Calculated properties

Q: What does optPBE-vdW give for CdAg2SiS4 (space group I-42m)?
A: The electron effective mass is 0.18 m0.

Q: What does hybrid DFT (HSE06) give for Be2Zn3CdSe3STe2 (space group P1)?
A: The electron effective mass is 0.17 m0.

Task: estimate the r2SCAN-L result for Y4Ca2SO7 (space group R3m).
Answer: electron effective mass 0.77 m0

Task: estimate the TPSS result for CdNaRbS2 (space group I-4m2).
Answer: electron effective mass 0.26 m0

Q: What does r2SCAN+D3(BJ)+SOC give for Ga2AuAgSe4 (space group P2/m)?
A: The electron effective mass is 0.73 m0.

Q: What does DFT (r2SCAN) give for Zn3Sn2Te5 (space group I-4m2)?
A: The electron effective mass is 0.42 m0.

Q: What does hybrid DFT (HSE06) give for GaYO2Se (space group P4mm)?
A: The electron effective mass is 0.24 m0.

Q: What does DFT (PBEsol) give for PbCdSnS3 (space group P3m1) (remark: doubtful)?
A: The electron effective mass is 0.26 m0.